First-principles data

## InGaZnO4 (IGZO) [P2/m, no. 10], vacancy–hydrogen complex (V_O–H_i), cation-ordered cell, minimum-energy defect configuration for every charge state
hybrid DFT (HSE06) results
remark: not checked against measurements
lowest principal value of the elastic dipole (positive if it expands the crystal) (charge +1, Fermi level at the valence band top): -3.5 eV
middle principal value of the elastic dipole (positive if it expands the crystal) (charge +1, Fermi level at the valence band top): -0.8 eV
highest principal value of the elastic dipole (positive if it expands the crystal) (charge +1, Fermi level at the valence band top): 3.1 eV

## polar orthorhombic hafnium dioxide [Pca2_1, no. 29], aluminum-for-hafnium substitution (Al_Hf), ground-state configuration in each charge state
hybrid DFT (HSE06) results
remark: not checked against measurements
lowest principal value of the elastic dipole (positive if it expands the crystal) (charge -1, Fermi level at the valence band top): -7.8 eV
middle principal value of the elastic dipole (positive if it expands the crystal) (charge -1, Fermi level at the valence band top): -5.5 eV
highest principal value of the elastic dipole (positive if it expands the crystal) (charge -1, Fermi level at the valence band top): 3.8 eV

## 4H-silicon carbide [P6_3mc, no. 186], silicon interstitial (Si_i), ground-state configuration in each charge state
DFT (r2SCAN) results
remark: not checked against measurements
lowest principal value of the elastic dipole (positive if it expands the crystal) (charge +2, Fermi level at the valence band top): 16.2 eV
middle principal value of the elastic dipole (positive if it expands the crystal) (charge +2, Fermi level at the valence band top): 16.2 eV
highest principal value of the elastic dipole (positive if it expands the crystal) (charge +2, Fermi level at the valence band top): 18.0 eV

## diamond cubic silicon, indium–fluorine complex (In_Si–F_i), ground-state configuration in each charge state
DD-r2SCAN results
lowest principal value of the elastic dipole (positive if it expands the crystal) (charge 0): 10.7 eV
middle principal value of the elastic dipole (positive if it expands the crystal) (charge 0): 12.1 eV
highest principal value of the elastic dipole (positive if it expands the crystal) (charge 0): 20.2 eV

## alpha-aluminium oxide, tungsten-for-aluminum substitution (W_Al), ground-state configuration in each charge state
hybrid DFT (HSE06) results
remark: the supercell may bias an open shell's anisotropy; not checked against measurements
lowest principal value of the elastic dipole (positive if it expands the crystal) (charge +2, Fermi level at the valence band top): 7.4 eV
middle principal value of the elastic dipole (positive if it expands the crystal) (charge +2, Fermi level at the valence band top): 11.2 eV
highest principal value of the elastic dipole (positive if it expands the crystal) (charge +2, Fermi level at the valence band top): 25.5 eV

## alpha-gallium(III) nitride, arsenic–fluorine complex (As_N–F_N), ground-state configuration in each charge state
DD-r2SCAN results
remark: not checked against measurements
lowest principal value of the elastic dipole (positive if it expands the crystal) (charge +2, Fermi level at the valence band top): 23.2 eV
middle principal value of the elastic dipole (positive if it expands the crystal) (charge +2, Fermi level at the valence band top): 31.5 eV
highest principal value of the elastic dipole (positive if it expands the crystal) (charge +2, Fermi level at the valence band top): 34.4 eV

## w-aluminum nitride, vacancy on the aluminum sublattice (V_Al), ground-state configuration in each charge state
hybrid DFT (HSE06) results
remark: not checked against measurements
lowest principal value of the elastic dipole (positive if it expands the crystal) (charge -1, Fermi level at the valence band top): -2.7 eV
middle principal value of the elastic dipole (positive if it expands the crystal) (charge -1, Fermi level at the valence band top): 8.5 eV
highest principal value of the elastic dipole (positive if it expands the crystal) (charge -1, Fermi level at the valence band top): 11.9 eV

## monoclinic zirconium oxide, manganese-for-zirconium substitution (Mn_Zr), ground-state configuration in each charge state
hybrid DFT (HSE06) results
remark: the supercell may bias an open shell's anisotropy; not checked against measurements
lowest principal value of the elastic dipole (positive if it expands the crystal) (charge 0): -17.1 eV
middle principal value of the elastic dipole (positive if it expands the crystal) (charge 0): -7.3 eV
highest principal value of the elastic dipole (positive if it expands the crystal) (charge 0): -1.8 eV

## C [Fd-3m], N on C's site next to interstitial H, in its lowest form at each charge
DD-r2SCAN results
lowest principal value of the elastic dipole (positive if it expands the crystal) (charge +1, Fermi level at the valence band top): 2.1 eV
middle principal value of the elastic dipole (positive if it expands the crystal) (charge +1, Fermi level at the valence band top): 2.1 eV
highest principal value of the elastic dipole (positive if it expands the crystal) (charge +1, Fermi level at the valence band top): 35.4 eV

## quartz (silicon dioxide) [P3_221, no. 154], fluorine–hydrogen complex (F_O–H_i), ground-state configuration in each charge state
DD-r2SCAN results
remark: the pair may not be bound; not checked against measurements
lowest principal value of the elastic dipole (positive if it expands the crystal) (charge +2, Fermi level at the valence band top): -4.4 eV
middle principal value of the elastic dipole (positive if it expands the crystal) (charge +2, Fermi level at the valence band top): -3.7 eV
highest principal value of the elastic dipole (positive if it expands the crystal) (charge +2, Fermi level at the valence band top): 2.8 eV

## beta-silicon nitride [P6_3/m, no. 176], silver interstitial (Ag_i), ground-state configuration in each charge state
DFT (r2SCAN) results
remark: not checked against measurements
lowest principal value of the elastic dipole (positive if it expands the crystal) (charge -1, Fermi level at the valence band top): 5.6 eV
middle principal value of the elastic dipole (positive if it expands the crystal) (charge -1, Fermi level at the valence band top): 7.6 eV
highest principal value of the elastic dipole (positive if it expands the crystal) (charge -1, Fermi level at the valence band top): 12.7 eV

## ZB gallium(III) arsenide, vacancy on the gallium sublattice (V_Ga), ground-state configuration in each charge state
DD-r2SCAN results
lowest principal value of the elastic dipole (positive if it expands the crystal) (charge -2, Fermi level at the valence band top): -9.8 eV
middle principal value of the elastic dipole (positive if it expands the crystal) (charge -2, Fermi level at the valence band top): -3.8 eV
highest principal value of the elastic dipole (positive if it expands the crystal) (charge -2, Fermi level at the valence band top): -3.8 eV

## β-gallia, argon interstitial (Ar_i), in the lowest-lying minimum on its diffusion path
DFT-PBEsol results
remark: not checked against measurements
lowest principal value of the elastic dipole (positive if it expands the crystal) (charge 0): 12.7 eV
middle principal value of the elastic dipole (positive if it expands the crystal) (charge 0): 19.5 eV
highest principal value of the elastic dipole (positive if it expands the crystal) (charge 0): 23.4 eV